Formula & Symmetry & System & Theory & Result \\
\hline
monoclinic NiTi₂Te₄ & C2/m & - & r²SCAN & mass per unit volume 6.857 g/cm3; average distance from each atom to its closest neighbor 2.688 angstrom; unit-cell parameter a 14.14 angstrom; lattice parameter b 3.858 angstrom; lattice constant c 6.662 angstrom; lattice angle β of the conventional cell 117.7 deg \\
monoclinic TiNbAl₆ & C2/m & - & PET-OMat-S (machine-learned potential) & E_form -0.4 eV/atom \\
MgZn5Se2Te4 & P3m1 & +0.75% uniaxial strain along [1-100] & HSE06 & atomic volume 28 Å3/atom \\
Cs2Se5 & C2/m & - & LDA & directionally averaged hole effective mass (harmonic mean) 0.460 m₀ \\